DFT results

According to r²SCAN, monoclinic KSb2F7 in C2/m has a density of 4.17 g/cm³, an energy above the convex hull of competing phases of 57 meV/atom and an atomisation energy per atom of 3.81 eV atom⁻¹.